First-principles data

crystal, space group, system, theory, remark, result
Ru, #194, tungsten on a ruthenium site at a coherent twin boundary (CTB) on (10-11), RPBE on r²SCAN geometries, not checked against measurements, "segregation energy (on the tighter site in the fault plane, negative if bound) 0.110 eV; segregation energy (on the lowest site near the fault, negative if bound) -0.173 eV"
SiC, P63mc, "interstitial Li at the stacking fault (4,1) on (0001), 4H polytype, Zhdanov numbers counted towards the Si face, charge +1", r²SCAN (VASP), not checked against measurements; uncertain by about 0.005 eV from the potential step across the fault, "segregation energy (on the lowest site in or beside the fault, negative if bound, from the side of the polar fault on which the guest's energy is lower) 0.011 eV"
substitutional Ru at the Co site 0.9 Å below the Co/Si-terminated CoSi(100) surface, -, -, RPBE on rescaled rev-vdW-DF2 geometries, the same calculation in rev-vdW-DF2 missed its lab check on pure metals, "segregation energy (from the like site 4.3 Å deep, negative if this site is favored) -0.35 eV"
Si, #227, "Si-site O at the (111) ISF, defect charge of 0", PBEsol on rescaled r²SCAN geometries (VASP), not checked against measurements, "segregation energy (on the site nearest the fault plane, negative if bound) -0.048 eV"
AlN, P63mc, "Si on N's site at the I2 stacking fault on (0001), charge -1", PBEsol on r²SCAN geometries, not checked against measurements, "segregation energy (on the site nearest the fault plane, negative if bound, from the side of the polar fault on which the guest's energy is lower) -0.025 eV; segregation energy (on the lowest site near the fault, negative if bound, from the side of the polar fault on which the guest's energy is lower) -0.168 eV"
GaN, #186, "Ga-site Ge at the (0001) ESF, defect charge of +1", r2SCAN, not checked against measurements, "segregation energy (on the site nearest the fault plane, negative if bound, from the side of the polar fault on which the guest's energy is lower) 0.099 eV; segregation energy (on the lowest site near the fault, negative if bound, from the side of the polar fault on which the guest's energy is lower) 0.014 eV"
Cu, #225, Li substituting for Cu at the unstable stacking fault for 1/2[1-10] slip on (110), r2SCAN, not checked against measurements, "segregation energy (on the site nearest the fault plane, negative if bound) -0.163 eV"
Al, Fm-3m, Fe on Al's site at the intrinsic stacking fault on (111), RPBE on r²SCAN geometries, not checked against measurements; the reference site may not be converged, "segregation energy (on the site nearest the fault plane, negative if bound) 0.093 eV; segregation energy (on the lowest site near the fault, negative if bound) -0.066 eV"
Ir, Fm-3m, In on Ir's site at the coherent twin boundary on (111), PBEsol on r²SCAN geometries, not checked against measurements, "segregation energy (on the site nearest the fault plane, negative if bound) -0.138 eV"
Mo, #229, Sb substituting for Mo at the unstable stacking fault for 1/2[11-1] slip on (112), RPBE on r²SCAN geometries, not checked against measurements, "segregation energy (on the site nearest the fault plane, negative if bound) -0.923 eV"
RuAl, #221, Mn substituting for Al at the unstable stacking fault for [001] slip on the (110) plane, PBEsol on r²SCAN geometries, "not checked against measurements; the reference site may not be converged; the straight path's top, though a path that relaxes sideways is lower", "segregation energy (on the site nearest the fault plane, negative if bound) 0.695 eV; segregation energy (on the lowest site near the fault, negative if bound) -0.007 eV"
ZnTe, #216, "calcium on a zinc site at a coherent twin boundary (CTB) on (111), rotational twin, charge state 0", HSE06 on r²SCAN geometries, not checked against measurements, "segregation energy (on the site nearest the fault plane, negative if bound) -0.031 eV; segregation energy (on the lowest site near the fault, negative if bound) -0.057 eV"
NiAl, #221, "Mn substituting for Ni at the (110) antiphase boundary, R = 1/2[1-11], after in-plane sliding away from the ideal structure", PBEsol on r²SCAN geometries, not checked against measurements; this method finds another magnetic state, "segregation energy (on the site nearest the fault plane, negative if bound) -0.073 eV"